compound; symmetry; expt.; theory; remark; enthalpy of formation [eV/atom]
FrK2TaO4; I-42m; -; DFT (LDA); -; -2.49
Al3AsIn2Sb4; R3m, rhombohedral; -; DFT-HSE06; -; -0.26
KO2Sc; P6_3/mmc, hexagonal; -; SCAN+rVV10; -; -3.14
HfTaNb2C4; Cmmm; -; DFT-PBEsol; -; -0.76
BaGa2Ge2; I4/mmm, tetragonal; -; DFT-PBEsol; -; -0.40
Ge3Sn2; R3m, rhombohedral; -; r2SCAN-L; doubtful: it includes the strain energy of another functional's geometry; 0.04
Ga7AlN8; R3m; -; DFT-r2SCAN; -; -0.76
CGeZr2; R3m, rhombohedral; -; DFT-HSE06; -; -0.91
MgTiO3; R32; MgTiO3 (geikielite, R-3): formation enthalpy = -1572.6 kJ/mol (298.15 K); WC; doubtful: it includes the strain energy of another functional's geometry; -2.77
C3N3NbTi5; P3m1, trigonal; -; PET-MAD-S 1.6 (machine-learned potential); -; -1.47
BaCu4La; P6/mmm, hexagonal; -; PET-OMat-S (machine-learned potential); -; -0.12
As2LiO6Ru; R3, rhombohedral; -; DFT-r2SCAN; "not the ground state; doubtful"; -1.26
As2BaLaNi2; P-3m1, trigonal; -; DFT (LDA); -; -0.93
HfS4Se6Sn4; P3m1, trigonal; -; r2SCAN+D3(BJ); -; -0.73
Br2ClIn; P1, triclinic; -; PET-MAD-S 1.6+D3(BJ) (machine-learned potential); -; -1.30
MoW3; Pm-3n, cubic; -; DFT-r2SCAN; -; 0.13
BGaP2; P3m1, trigonal; -; revTPSS; -; -0.11
HfGaAs; P4/nmm; -; DFT (LDA); -; -0.65
Co4PtSc; F-43m, cubic; -; DFT-r2SCAN; -; -0.34
AlAsGaSb; R3m, rhombohedral; -; PET-OMat-S (machine-learned potential); -; -0.24
CrIrSe; Cmcm; -; rVV10; -; -0.25
Be2MgSb2; P-3m1, trigonal; -; DFT-r2SCAN; -; -0.03
Ta3VPd4; I4mm; -; DFT-r2SCAN; -; -0.31
AuCdCuSnTe4; I-4, tetragonal; -; SCAN+rVV10; -; -0.18